DFT results

crystal	symmetry	functional	average distance from the Mo site to its first coordination shell [Å]
MoSTe	C2/m	r2SCAN+rVV10	2.427